NbTe (P63/mmc), -1% biaxial strain in the (11-20) plane by TPSS → density of states within about 0.2 eV of the Fermi level 0.454 states/eV per atom, mean Fermi velocity 4.199 10⁵ m/s
Hf3Ga2 (P4/mbm), (001) plane strained biaxially by +3%, remaining dimensions unchanged by r2SCAN+SOC → density of states within about 0.2 eV of the Fermi level 1.020 states/eV per atom, energy relative to the unstrained cell 29.08 meV/atom, mean in-plane stress, positive in tension 7.477 GPa
Sr2IrInO6 (C2/m) by r2SCAN → density of states within about 0.2 eV of the Fermi level 0.416 states/eV per atom, spin polarisation near the Fermi level -99.66 %, largest spin moment on one atom 1.158 μB
BaMgAu (P-62m) by LDA (remark: doubtful: the cells may differ in a second way, such as a distortion that only some of them made, so their differences needn't come from the stated change) → density of states within about 0.2 eV of the Fermi level 0.770 states/eV per atom
NiAs-type chromium(II) sulfide, with the lattice vectors of TiS by LAK → density of states within about 0.2 eV of the Fermi level 0.522 states/eV per atom, mean Fermi velocity 3.209 10⁵ m/s, spin polarisation near the Fermi level 36.52 %, largest spin moment on one atom 3.676 μB [experiment: unstrained CrS (C2/c): ordered moment = 3.4 μB (for Cr, 77 K)]
FeZn2InN (P4/mmm) by PBEsol+SOC (remark: not the ground state) → density of states within about 0.2 eV of the Fermi level 0.520 states/eV per atom, largest spin moment on one atom 0.646 μB, largest orbital moment on one atom, in size 0.033 μB
LaScP2 (R-3m) by PBEsol+SOC → density of states within about 0.2 eV of the Fermi level 0.147 states/eV per atom
Y4AuZn (P4/mmm) by SCAN → density of states within about 0.2 eV of the Fermi level 1.286 states/eV per atom
CaCu4In2Sn (R-3m), with the lattice vectors of CaPd4In2Sn by HSE06 → density of states within about 0.2 eV of the Fermi level 0.346 states/eV per atom
Sc2Pt6B (Fm-3m) by optB88-vdW → density of states within about 0.2 eV of the Fermi level 0.716 states/eV per atom
InGaNSb (P3m1), pressurized to 12 GPa by HSE06 → density of states within about 0.2 eV of the Fermi level 0.227 states/eV per atom
TaZrCN (R-3m) by TPSS → density of states within about 0.2 eV of the Fermi level 0.292 states/eV per atom
NiSn2 (I4/mcm) by HSE06 → density of states within about 0.2 eV of the Fermi level 0.371 states/eV per atom
Ba2TcSe4 (I4/mmm) by vdW-DF-cx → density of states within about 0.2 eV of the Fermi level 0.646 states/eV per atom
La2Cr2CSi2 (I4/mmm) by r2SCAN+rVV10 → density of states within about 0.2 eV of the Fermi level 0.692 states/eV per atom
PaAsSe (P4/nmm) by PBEsol+SOC (remark: doubtful) → density of states within about 0.2 eV of the Fermi level 1.745 states/eV per atom, largest spin moment on one atom 0.096 μB, largest orbital moment on one atom, in size 0.087 μB